DFT results

According to r2SCAN+rVV10, tetragonal ordered NaI₀.₈Br₀.₂ [I4/mmm, #139] has a calculated least direct gap of 4.42 eV and a calculated band gap with spin-orbit coupling of 4.09 eV.
At the hybrid DFT (HSE06) level, LaCoN3 [P-1] shows a calculated least direct gap of 1.89 eV.